formula & symmetry & case & theory & remark & ∫(ρ↑ − ρ↓) dV over the atom's Voronoi cell [electrons] \\
\hline
o-hafnium(IV) oxide & Pca2$_1$, #29 & C$_{O}$–Si$_{Hf}$ pair, charge +1, spin 1/2, on the O site with 4 Hf at a mean 2.18 Å, about C1 symmetry, nucleus: Si with 3 O at 1.66 to 1.68 Å and 1 C at 1.85 Å, part of the defect, 1.85 Å from the atom with the most spin & PBEsol on HSE06 geometries & the electron may be partly the host's own & 0.024 \\